Computed values

Crystal; Space group; Theory; E_form [eV per atom]
Mn2Rb2S4Zn; P42/nnm; r2SCAN; -1.2